First-principles data

1. TiNaRb2OF5 (space group I4mm, #107): r2SCAN hole mass (in the ab plane) 6.0 m_e, hole mass (along c) 10 m_e
2. IrMn2S6 (space group P-1, #2): r²SCAN+rVV10 largest spin moment within a sphere 2.95 μB
3. U3LaCs2O12 (space group R-3m, #166): HSE06 computed band gap 0.00 eV
4. FeZnRb6O5 (space group Cm, #8): r²SCAN+U electron density of states mass 0.51 m_e, effective density of conduction states at 300 K 9.1e+18 per cm³, distance to the next conduction band of its spin 1.02 eV, hole density of states mass 15 m_e, effective density of valence states at 300 K 1.5e+21 per cm³, distance to the next valence band of its spin 0.06 eV
5. MoO5P (space group Pnma, #62): r²SCAN+U elastic constant (C44) 25.8 GPa, elastic constant (C55) 55.3 GPa, elastic constant (C66) 33.3 GPa
6. KCuC2O6 (space group R-3, #148): r2SCAN volume 11.9 Å³ per atom
7. Ce2OSBr2 (space group Pmc21, #26): HSE06 computed band gap 2.62 eV
8. Ag2BaSe2 (space group P-3m1, #164): r²SCAN+rVV10 energy of formation -1.03 eV per atom
9. DyIBr2 (space group C2/m, #12): r²SCAN+rVV10 electron mass (at 2° from [101]) 0.63 m_e, electron mass (along b) 0.65 m_e, electron mass (at 4° from [10−1]) 2.2 m_e
10. Fe3Mg2Ge (space group P63/mmc, #194): r2SCAN energy of formation -0.03 eV per atom
11. La4Mg3Zn (space group P4/mmm): r2SCAN absorption of a small sphere in water (400 to 700 nm) 20 μm²/μm³, absorption of a small sphere in water (700 to 1350 nm) 4.9 μm²/μm³
12. Cr3YBa2O8 (space group P4/mmm, #123): r²SCAN+U states at the Fermi level per eV per atom of its element (Ba 5d) 0.032, states at the Fermi level per eV per atom of its element (Y 4d) 0.054, states at the Fermi level per eV per atom of its element (Cr 3d) 0.29, states at the Fermi level per eV per atom of its element (O 2p) 0.074
13. CsMnRhCl6 (space group P312): r²SCAN+U+rVV10 electrons per atom (filled shells, Cl 3p) 5.5, band centre from the valence band top (filled shells, Cl 3p) -2.68 eV
14. Bi3AgPd4Sr2 (space group P-4m2, #115): r²SCAN+rVV10 width of hyperbolic range 0.00 eV, mean interband ε2 from 800 to 2500 nm 26
15. RhCaF6 (space group R-3, #148): r2SCAN electron mass (in the ab plane) 9.2 m_e, electron mass (along c) 7.2 m_e
16. IrCaF6 (space group R-3, #148): r²SCAN+SOC magnetic anisotropy constant -9.36 MJ/m³, magnetic anisotropy energy -7.0 meV per magnetic atom, spin magnetisation 0.10 T
17. manganese borohydride (Mn(BH4)2) (space group I41/acd, #142): r2SCAN shear modulus 14.8 GPa, Young's modulus 38.1 GPa, Poisson ratio 0.29, density 1.59 g/cm³, hydrostatic bulk modulus 29.4 GPa, universal anisotropy index 0.98
18. NaHg2I5 (space group P1): r²SCAN+rVV10 field gradient Vzz (Na) -0.32 ×10²¹ V/m², field gradient's asymmetry (Na) 0.59, quadrupole coupling size (Na) 0.798 MHz, highest NQR line (Na) 0.422 MHz
19. Ni2CuAgF8 (space group Cmmm, #65): r²SCAN+U mean Bader basin volume (Ag) 14.9 Å³, mean Bader basin volume (Cu) 8.5 Å³, mean Bader basin volume (Ni) 9.1 Å³, mean Bader basin volume (F) 12.9 Å³
20. Sc3P2Se (space group I4/mmm, #139): r2SCAN resistivity times mean free path along worst axis 20.9 ×10⁻¹⁶ Ω m²
21. Pd2Au5Zn5 (space group C2/m): r2SCAN states at the Fermi level per eV per atom of its element (Pd 4d) 0.16, states at the Fermi level per eV per atom of its element (Au 5d) 0.066, states at the Fermi level per eV per atom of its element (Zn 3d) 0.006
22. C12H13Cl3O (space group P21, #4): HSE06 computed least direct gap 4.26 eV, computed band gap with spin-orbit coupling 4.26 eV
23. ZrGaF5 (space group P21/c, #14): r2SCAN electrons per atom (filled shells, F 2p) 5.5, band centre from the valence band top (filled shells, F 2p) -4.59 eV
24. PuNa2CsCl6 (space group R3, #146): r²SCAN+rVV10 energy above hull 51 meV/atom, cohesive energy 3.77 eV/atom, density 3.62 g/cm³, formation energy with spin-orbit coupling -2.297 eV/atom